{"formula": "Ba2Pt4GeAs3", "sg": "P-4m2", "xc": "DFT (r2SCAN)", "average net Bader charge per Ba atom [e]": 1.30, "average net Bader charge per Pt atom [e]": -0.69, "average net Bader charge per Ge atom [e]": 0.33, "average net Bader charge per As atom [e]": -0.05}
{"formula": "Y6Rh5Ag", "sg": "Immm", "xc": "DFT (r2SCAN)", "average net Bader charge per Y atom [e]": 1.61, "average net Bader charge per Rh atom [e]": -1.70, "average net Bader charge per Ag atom [e]": -1.15}
{"formula": "NbV", "sg": "No. 221", "xc": "DFT (r2SCAN)", "average net Bader charge per Nb atom [e]": -0.14, "average net Bader charge per V atom [e]": 0.14}
{"formula": "AgCu2PS4", "sg": "Pmn21", "xc": "DFT (r2SCAN)", "average net Bader charge per Ag atom [e]": 0.46, "average net Bader charge per Cu atom [e]": 0.56, "average net Bader charge per P atom [e]": 1.31, "average net Bader charge per S atom [e]": -0.72}
{"formula": "HfMg2Pt", "sg": "No. 216", "xc": "DFT (r2SCAN)", "average net Bader charge per Mg atom [e]": 1.50, "average net Bader charge per Hf atom [e]": 1.11, "average net Bader charge per Pt atom [e]": -4.11}
{"formula": "Pt5Rh4Zn", "sg": "No. 123", "xc": "DFT (r2SCAN)", "average net Bader charge per Rh atom [e]": 0.20, "average net Bader charge per Pt atom [e]": -0.29, "average net Bader charge per Zn atom [e]": 0.65}
{"formula": "Dy2O7Tc2", "sg": "No. 227", "xc": "DFT (r2SCAN)", "average net Bader charge per Dy atom [e]": 2.23, "average net Bader charge per Tc atom [e]": 2.14, "average net Bader charge per O atom [e]": -1.25}
{"formula": "Ge2Hf6Ni", "sg": "No. 189", "xc": "DFT (r2SCAN)", "average net Bader charge per Hf atom [e]": 0.98, "average net Bader charge per Ni atom [e]": -2.11, "average net Bader charge per Ge atom [e]": -1.88}
{"formula": "YCu4Zn", "sg": "F-43m", "xc": "DFT (r2SCAN)", "average net Bader charge per Y atom [e]": 1.65, "average net Bader charge per Cu atom [e]": -0.39, "average net Bader charge per Zn atom [e]": -0.10}
{"formula": "P4Pd2Sr3Zn2", "sg": "No. 164", "xc": "DFT (r2SCAN)", "average net Bader charge per Sr atom [e]": 1.43, "average net Bader charge per Pd atom [e]": -0.54, "average net Bader charge per Zn atom [e]": 0.63, "average net Bader charge per P atom [e]": -1.12}
{"formula": "CaRh6SiP3", "sg": "P-6m2", "xc": "DFT (r2SCAN)", "average net Bader charge per Ca atom [e]": 1.39, "average net Bader charge per Rh atom [e]": -0.26, "average net Bader charge per Si atom [e]": 0.90, "average net Bader charge per P atom [e]": -0.24}
{"formula": "germanium oxide (GeO2)", "sg": "No. 20", "xc": "DFT (r2SCAN)", "average net Bader charge per Ge atom [e]": 2.57, "average net Bader charge per O atom [e]": -1.29}
{"formula": "NaPb2RhO6", "sg": "R3", "xc": "DFT (r2SCAN)", "average net Bader charge per Na atom [e]": 0.87, "average net Bader charge per Pb atom [e]": 1.93, "average net Bader charge per Rh atom [e]": 1.54, "average net Bader charge per O atom [e]": -1.05}
{"formula": "BaLiPt2Sn2", "sg": "No. 164", "xc": "DFT (r2SCAN)", "average net Bader charge per Li atom [e]": 0.87, "average net Bader charge per Ba atom [e]": 1.33, "average net Bader charge per Pt atom [e]": -1.45, "average net Bader charge per Sn atom [e]": 0.35}
{"formula": "BaP2Pt2", "sg": "No. 139", "xc": "DFT (r2SCAN)", "average net Bader charge per Ba atom [e]": 1.37, "average net Bader charge per Pt atom [e]": -0.51, "average net Bader charge per P atom [e]": -0.18}
{"formula": "YRuB2", "sg": "Pnma", "xc": "DFT (r2SCAN)", "average net Bader charge per Y atom [e]": 1.67, "average net Bader charge per Ru atom [e]": -0.43, "average net Bader charge per B atom [e]": -0.62}
{"formula": "NaS2Ta", "sg": "No. 194", "xc": "DFT (r2SCAN)", "average net Bader charge per Na atom [e]": 0.84, "average net Bader charge per Ta atom [e]": 1.62, "average net Bader charge per S atom [e]": -1.23}
{"formula": "Bi2IO4Tm", "sg": "No. 123", "xc": "DFT (r2SCAN)", "average net Bader charge per Tm atom [e]": 2.27, "average net Bader charge per Bi atom [e]": 1.83, "average net Bader charge per O atom [e]": -1.32, "average net Bader charge per I atom [e]": -0.65}
{"formula": "At2Cl", "sg": "C2", "xc": "r2SCAN+rVV10", "average net Bader charge per At atom [e]": 0.24, "average net Bader charge per Cl atom [e]": -0.49}
{"formula": "In3Rh2Sc3", "sg": "No. 189", "xc": "DFT (r2SCAN)", "average net Bader charge per Sc atom [e]": 1.54, "average net Bader charge per Rh atom [e]": -1.61, "average net Bader charge per In atom [e]": -0.46}
{"formula": "SrCu(CO3)2", "sg": "P-1", "xc": "r2SCAN+U", "average net Bader charge per Sr atom [e]": 1.71, "average net Bader charge per Cu atom [e]": 1.33, "average net Bader charge per C atom [e]": 2.36, "average net Bader charge per O atom [e]": -1.29}
{"formula": "F6KRbTc", "sg": "No. 163", "xc": "DFT (r2SCAN)", "average net Bader charge per Rb atom [e]": 0.93, "average net Bader charge per K atom [e]": 0.92, "average net Bader charge per Tc atom [e]": 2.40, "average net Bader charge per F atom [e]": -0.71}
{"formula": "PbSr5Te6", "sg": "No. 12", "xc": "r2SCAN+rVV10", "average net Bader charge per Sr atom [e]": 1.48, "average net Bader charge per Pb atom [e]": 0.84, "average net Bader charge per Te atom [e]": -1.37}
{"formula": "Br6GaNa2Pu", "sg": "No. 146", "xc": "r2SCAN+U", "average net Bader charge per Na atom [e]": 0.88, "average net Bader charge per Ga atom [e]": 0.70, "average net Bader charge per Pu atom [e]": 1.95, "average net Bader charge per Br atom [e]": -0.74}
{"formula": "LaBi3Se6", "sg": "P21/m", "xc": "r2SCAN+rVV10", "average net Bader charge per La atom [e]": 1.84, "average net Bader charge per Bi atom [e]": 1.16, "average net Bader charge per Se atom [e]": -0.89}
{"formula": "LaRhSe3", "sg": "No. 62", "xc": "DFT (r2SCAN)", "average net Bader charge per La atom [e]": 1.83, "average net Bader charge per Rh atom [e]": 0.33, "average net Bader charge per Se atom [e]": -0.72}
{"formula": "ThMn12-type Fe12Zr", "xc": "DFT (r2SCAN)", "average net Bader charge per Zr atom [e]": 1.64, "average net Bader charge per Fe atom [e]": -0.14}
{"formula": "GaGeSr", "sg": "No. 194", "xc": "DFT (r2SCAN)", "average net Bader charge per Sr atom [e]": 1.35, "average net Bader charge per Ga atom [e]": -0.32, "average net Bader charge per Ge atom [e]": -1.03}
{"formula": "FeMnSi4", "sg": "No. 123", "xc": "DFT (r2SCAN)", "average net Bader charge per Mn atom [e]": -0.14, "average net Bader charge per Fe atom [e]": -0.52, "average net Bader charge per Si atom [e]": 0.17}
{"formula": "Fe3Ni2Pd", "sg": "Cmmm", "xc": "DFT (r2SCAN)", "average net Bader charge per Fe atom [e]": 0.40, "average net Bader charge per Ni atom [e]": -0.24, "average net Bader charge per Pd atom [e]": -0.73}
{"formula": "CuGaPdPt", "sg": "No. 216", "xc": "DFT (r2SCAN)", "average net Bader charge per Pd atom [e]": -0.30, "average net Bader charge per Pt atom [e]": -0.80, "average net Bader charge per Cu atom [e]": 0.32, "average net Bader charge per Ga atom [e]": 0.79}
{"formula": "Fe3Sb", "sg": "No. 225", "xc": "DFT (r2SCAN)", "average net Bader charge per Fe atom [e]": 0.09, "average net Bader charge per Sb atom [e]": -0.26}